Simulation summary

* A15 Nb3Ir: rMS-RPBEl electronic density of states near the Fermi level (within about 0.4 eV) 0.722 states/eV per atom